Calculated properties

Formula; Symmetry; Theory; Remark; Theoretical band gap [eV]
KNbO(SeO3)2; Cmc21; r2SCAN+rVV10; -; 3.5
LaY2PuO8; Cmmm; r2SCAN; -; 1.1
CsSbTeO6; P312; HSE06; -; 4.5
trilayer nickelate Nd4Ni3O10; P21/c; HSE06; 4f levels left out; 0.0
FrK2Cu3P2; R-3m; HSE06; -; 1.9
BaCeSn2S6; Pmc21; HSE06; -; 0.9
Ca2PtGa; P21/m; r2SCAN; -; 0.0
PrRhO3; Pnma; HSE06; 4f levels left out; 2.2
NiPt2F11; Ibam; HSE06; -; 0.1
CaAu10Zn2; Fmmm; r2SCAN; -; 0.0
Ni2PtGe; I4/mcm; HSE06; -; 0.0
MnCoRh6; P4/mmm; HSE06; -; 0.0
RbZn(HSeO3)2Br; P2/c; HSE06; -; 5.6
Na3LaP2; P-3m1; HSE06; -; 1.6
Cs3SmHo2S6; C2/m; r2SCAN+rVV10; 4f levels left out; 2.4
Cs2CoVSe4; Fddd; r2SCAN+rVV10; -; 0.6
Ba2CrO5; I4mm; r2SCAN; -; 1.3
Ta4Rh5Sb5; I-4; HSE06; -; 1.6
ZnAuF6; P21/c; HSE06; -; 2.1
SrBe2F6; C2/c; HSE06; -; 9.7
BaNb(PO4)2; C2/m; r2SCAN; -; 0.9
C18H28F6O6Zn; P-1; HSE06; -; 4.4
Zr3Ni3PdAs4; Pm; HSE06; -; 0.0
Sc2GeS4; Pnma; HSE06; -; 1.9
C30H22Co2N4O10; P-1; HSE06; -; 3.5
BaNd2ZnO5; I4/mcm; HSE06; 4f levels left out; 4.5
Cs2LiMn(CN)6; Fm-3m; HSE06; -; 2.5
Rb2HgPtBr6; Fm-3m; HSE06; -; 0.0
Cs2NaCrF6; R-3m; HSE06; -; 5.9
Co2NiGa; Cmcm; r2SCAN; -; 0.0
EuTa2N4; Cmcm; HSE06; -; 0.0
Cs2RbK2CuSb2; R-3m; r2SCAN+rVV10; -; 1.6